Q: What does HISS give for the (110) surface plane of TaMoNiAl in F-43m (slab thickness = 8.7 Å)?
A: The computed band gap Eg is 0.00 eV.

Task: estimate the PBEsol result for Se substituting for S (site 3 of 3) in La3TiAlS7 in P63 (1 in 14).
Answer: energy of substitution 0.41 eV